Calculated properties

At the r²SCAN level, cubic strontium ruthenium silicide (SrRuSi) (P213) shows a net spin moment of 0.0 μ_B/atom. According to r²SCAN+rVV10, cubic thulium tin sulfide (Tm2SnS4) (Fd-3m) (remark: 4f moments left out) has a net spin moment of 0.0 μ_B/atom. At the HSE level, orthorhombic Ag3PS4 (Pmn21) shows a net spin moment of 0.0 μ_B/atom. According to r²SCAN+rVV10, tetragonal Al2CdSiAs4 (I-4) has a net spin moment of 0.0 μ_B/atom. According to r²SCAN, trigonal Ta4Ti9NaNS25 (P3) has a net spin moment of 0.0 μ_B/atom. According to rev-vdW-DF2, MgSiSe3 (Cmc21) has a net spin moment of 0.0 μ_B/atom. At the SCAN level, orthorhombic magnesium rhodium vanadium oxide (MgRhVO4) (Imma) shows a net spin moment of 0.0 μ_B/atom. At the r²SCAN+U level, orthorhombic tungsten oxide (WO2) (Pna21) shows a net spin moment of 0.0 μ_B/atom. According to r²SCANh, trigonal magnesium zinc nitride (MgZn2N2) (P-3m1) has a net spin moment of 0.0 μ_B/atom. According to GGA-PBEsol, hexagonal intermetallic Pd2HfGa (P63/mmc) has a net spin moment of 0.0 μ_B/atom. At the r²SCAN level, cubic intermetallic Pt2Ga3Al (Pn-3m) shows a net spin moment of 0.0 μ_B/atom. At the r²SCAN+U level, triclinic Ca8Ni15O40B (P1) (remark: the magnetic order is undecided) shows a net spin moment of 0.0 μ_B/atom. According to r²SCAN+rVV10, monoclinic Sc5SiSe5 (C2/m) has a net spin moment of 0.0 μ_B/atom. At the r²SCAN level, tetragonal cesium ruthenium iridium arsenide (CsRuIrAs2) (I-4m2) shows a net spin moment of 0.0 μ_B/atom. At the r²SCAN level, monoclinic niobium carbide (Nb7C6) (C2/m) shows a net spin moment of 0.0 μ_B/atom. According to HSE, tetragonal barium indium aluminum oxide (Ba2InAlO5) (I4/mmm) has a net spin moment of 0.0 μ_B/atom. At the r²SCAN level, tetragonal intermetallic TaAg55Al8 (P4/mmm) shows a net spin moment of 0.0 μ_B/atom. At the r²SCAN+D4 level, rhombohedral La6C2As5H6 (R-3m) shows a net spin moment of 0.0 μ_B/atom. According to HSE, tetragonal vanadium oxide (V2O5) (P42/mbc) has a net spin moment of 0.0 μ_B/atom. At the r²SCAN level, Sc3Hf7C9 (R-3m) (remark: the magnetic order is undecided) shows a net spin moment of 0.0 μ_B/atom. At the r²SCAN level, tetragonal intermetallic Mn3Co (P4/mmm) shows a net spin moment of 1.2 μ_B/atom. At the r²SCAN level, tetragonal hafnium arsenide (Hf5As4) (I4/m) shows a net spin moment of 0.0 μ_B/atom. At the r²SCAN+rVV10 level, rhombohedral Th2Ba2SbAs3 (R-3m) shows a net spin moment of 0.0 μ_B/atom. At the r²SCAN level, monoclinic intermetallic Pt2FeGa (P21) shows a net spin moment of 0.0 μ_B/atom. At the GGA-PBEsol level, hexagonal intermetallic YPtPb (P-62m) shows a net spin moment of 0.0 μ_B/atom. According to r²SCAN, hexagonal sodium strontium arsenide (NaSrAs) (P-62m) has a net spin moment of 0.0 μ_B/atom. At the r²SCAN level, orthorhombic barium strontium germanide (BaSrGe3) (Cmcm) shows a net spin moment of 0.0 μ_B/atom. According to vdW-DF-cx, BaBi2O6 (P-31m) has a net spin moment of 0.0 μ_B/atom. According to r²SCAN, triclinic calcium magnesium molybdenum selenide (CaMgMo6Se8) (P-1) has a net spin moment of 0.0 μ_B/atom. At the r²SCAN level, monoclinic scandium platinum germanide (Sc16Pt7Ge8) (Pm) (remark: the magnetic order is undecided) shows a net spin moment of 0.0 μ_B/atom. At the r²SCAN level, PdAl2 (Fm-3m) shows a net spin moment of 0.0 μ_B/atom. According to r²SCAN+rVV10, rhombohedral ZnPdB2O6 (R-3) has a net spin moment of 0.0 μ_B/atom.